Calculated properties

When La12Ni6Zn [Im-3] is calculated with isotropic Eliashberg theory in r2SCAN, the isotropic Eliashberg T_c (r2SCAN, SOC-corrected where applicable) is 4.6 K.

We ran isotropic Eliashberg theory in r2SCAN on CaSc4Rh5 [P4/mmm] and found that its isotropic Eliashberg T_c (r2SCAN, SOC-corrected where applicable) is 0.0 K.

When ScNiSi [Pnma] is calculated with isotropic Eliashberg theory in r2SCAN, the isotropic Eliashberg T_c (r2SCAN, SOC-corrected where applicable) is 0.1 K.

We ran isotropic Eliashberg theory in r2SCAN on Zr4BN2 [Cmcm] and found that its isotropic Eliashberg T_c (r2SCAN, SOC-corrected where applicable) is 0.2 K.

When Ca2AuIn [Fm-3m] (spin-orbit: if heavy) is calculated with Eliashberg theory (on r2SCAN's linear response, with PBEsol's spin-orbit correction), the isotropic Eliashberg T_c (r2SCAN, SOC-corrected where applicable) is 1.0 K, the superconducting transition temperature from anisotropic Eliashberg theory in r2SCAN, including any correction for spin-orbit coupling is 1.1 K, the r2SCAN electron-phonon coupling constant λ including any spin-orbit correction is 0.62, the ω_log (r2SCAN, with any SOC correction) is 5.2 meV, the Sommerfeld constant from r2SCAN with any spin-orbit coupling correction included is 8.11 mJ/(mol K²) and the clean-limit London penetration depth (r2SCAN, with any spin-orbit correction) is 41 nm.

We ran isotropic Eliashberg theory in r2SCAN on Zr2Ti3Si4 [P21/c] and found that its isotropic Eliashberg T_c (r2SCAN, SOC-corrected where applicable) is 0.0 K.

We ran isotropic Eliashberg theory in r2SCAN on PrAgAl2 [R-3m] and found that its isotropic Eliashberg T_c (r2SCAN, SOC-corrected where applicable) is 1.9 K.

We ran isotropic Eliashberg theory in r2SCAN on Ti2AlC MAX phase [P63/mmc] and found that its isotropic Eliashberg T_c (r2SCAN, SOC-corrected where applicable) is 0.0 K.

When Sc5Se4S [R-3m] (spin-orbit: if heavy) is calculated with isotropic Eliashberg theory in r2SCAN, the isotropic Eliashberg T_c (r2SCAN, SOC-corrected where applicable) is 1.2 K.

We ran isotropic Eliashberg theory in r2SCAN on NaScRh2 [Fm-3m] (spin-orbit: if heavy) and found that its isotropic Eliashberg T_c (r2SCAN, SOC-corrected where applicable) is 0.0 K.

When Er3Ni2Ga4 [P-6] is calculated with isotropic Eliashberg theory in r2SCAN, the isotropic Eliashberg T_c (r2SCAN, SOC-corrected where applicable) is 0.2 K.

When anti-CdI2-type Ti2O [P-3m1] is calculated with isotropic Eliashberg theory in r2SCAN, the isotropic Eliashberg T_c (r2SCAN, SOC-corrected where applicable) is 0.0 K.